Crystal; Space group; Case; Functional; Result
rutile GeO₂; #136; gallium–fluorine complex (Ga_Ge–F_O); HSE06; complex binding energy for F_O• + Ga_Ge′ → (F_O-Ga_Ge)× (positive = bound) 0.70 eV
scheelite-type BaWO4; I41/a; Cl on O's site; HSE06; "E(+/0) - E_VBM 3.90 eV; E_CBM - E(+/0) 2.42 eV; E(0/-) - E_VBM 5.37 eV; E_CBM - E(0/-) 0.95 eV"
Gd2O3; Ia-3; O migration by the vacancy mechanism, charge: -2, path: the easiest; HSE06 on a learned potential's paths; activation energy for migration 0.92 eV
Cr₂PdAg₂S₆; #12; neutral sulfur vacancy, site 8j at 0.14 0.17 0.32, S-rich; r2SCAN; "E_f (unrelaxed) 2.82 eV; Δμ_tot 0.0 μ_B"